crystal & space group & system & method & remark & result & experiment \\
\hline
TiN (titanium(III) nitride) & No. 225 & (112) surface, bulk-terminated steps on Ti-terminated (111) terraces, most stable edge termination in PBEsol at chemical potentials midway between the elemental limits, lowest-coordinated atom N (CN = 3), N excess of 1.3 per step period versus bulk plus terraces & PBEsol & not checked against measurements & work function 3.9 eV & TiN (Fm-3m): work function 3.74 eV (approximate value) \\
Ir (iridium) & No. 225 & brittle cleavage along a (111) sheet of V solutes occupying Ir lattice sites, Γ_V = 3.91 nm⁻² (1 per 4 primitive 2D cells), cell charge q = 0, cut between atomic planes spaced by 2.22 Å, post-cleavage state with V on the geometry-optimized surface & r2SCAN & - & work function (of the face with V) 5.4 eV & - \\